At the r2SCAN level, Na at the Zn position adjacent to Mg at the Zn position in wurtzite zinc monoxide (charge -1) (remark: such values missed their lab check, which had only other elements) shows a Zn 2p ΔBE (initial state, defective minus perfect crystal, 2-atom average at 2.8 Å from the defect center) of -0.52 eV, a Zn 2p XPS binding energy shift from the pristine host (initial-state approximation, one atom 4.0 Å away from the defect center) of -0.26 eV, a Zn 2p XPS binding energy shift from the pristine host (initial-state approximation, one atom 4.3 Å away from the defect center) of -0.28 eV and a Zn 2p ΔBE (initial state, defective minus perfect crystal, 2-atom average at 4.6 Å from the defect center) of -0.28 eV.